First-principles data

SbVN2Cl2 (R3m)
functional: vdW-DF-C09
density of states within about 0.2 eV of the Fermi energy: 0.382 states/eV per atom
spin polarisation near the Fermi level: 19.28 %
largest atomic spin magnetic moment: 0.380 Bohr magnetons

ordered Hf0.8Zr0.2N (Immm)
functional: DFT-PBEsol
density of states within about 0.2 eV of the Fermi energy: 0.284 states/eV per atom

PtNiAl2 (P2_1), (100) slab, slab thickness = 4.7 Å
functional: DFT-PBE
density of states within about 0.2 eV of the Fermi energy: 0.556 states/eV per atom

Li3Sb (Pm-3m)
functional: DFT (LDA)
density of states within about 0.2 eV of the Fermi energy: 0.451 states/eV per atom

CoAg (R-3m)
functional: DFT (r2SCAN)
density of states within about 0.2 eV of the Fermi energy: 0.537 states/eV per atom
⟨v_F⟩: 5.466 10⁵ m/s
spin polarisation near the Fermi level: -51.32 %
largest atomic spin magnetic moment: 2.062 Bohr magnetons

Heusler ScCu2In (Fm-3m), (110) slab, slab thickness = 8.9 Å
functional: DFT-PBE
density of states within about 0.2 eV of the Fermi energy: 0.584 states/eV per atom

TiTaAlC (P6_3mc), (11-20) slab, slab thickness = 4.6 Å
functional: DFT-PBE
density of states within about 0.2 eV of the Fermi energy: 0.631 states/eV per atom

beta-tin Si
functional: SCC-DFTB (tight binding)
density of states within about 0.2 eV of the Fermi energy: 0.405 states/eV per atom
⟨v_F⟩: 10.79 10⁵ m/s

L12 ZnPt3 (Pm-3m), (111) slab, slab thickness = 6.8 Å
functional: DFT-PBE
density of states within about 0.2 eV of the Fermi energy: 0.990 states/eV per atom

LuScPCl (R3m)
functional: WC
density of states within about 0.2 eV of the Fermi energy: 0.406 states/eV per atom
⟨v_F⟩: 4.447 10⁵ m/s

TiNbO4 (Cmmm), (010) surface, 13.6 Å film
functional: WC
density of states within about 0.2 eV of the Fermi energy: 0.581 states/eV per atom

GaBSb2 (P3m1)
functional: PBE+D3
density of states within about 0.2 eV of the Fermi energy: 0.078 states/eV per atom

RuNiGe2 (P2_1)
functional: revPBE
remark: doubtful
density of states within about 0.2 eV of the Fermi energy: 0.195 states/eV per atom

NbRh (P4/mmm), (110) slab, slab thickness = 8.0 Å
functional: DFT-PBEsol
density of states within about 0.2 eV of the Fermi energy: 1.159 states/eV per atom

HfZr2N3 (P-3m1)
functional: WC
density of states within about 0.2 eV of the Fermi energy: 0.306 states/eV per atom

ordered Ca0.25Sr0.75, (111)-oriented film, ~14 Å thick
functional: RPBE
remark: doubtful
density of states within about 0.2 eV of the Fermi energy: 1.288 states/eV per atom